Computed values

Task: estimate the HSE result for Fe3InSn2 (P6/mmm, No. 191) (remark: not the ground state; doubtful).
Answer: lowest zone-centre optic mode frequency (negative when imaginary) 63.72 cm⁻¹

Task: estimate the SCAN+rVV10 result for MoPt2-type WPt2 (-1.5% uniaxial strain along [100]).
Answer: cell volume per atom 14.6 A^3/atom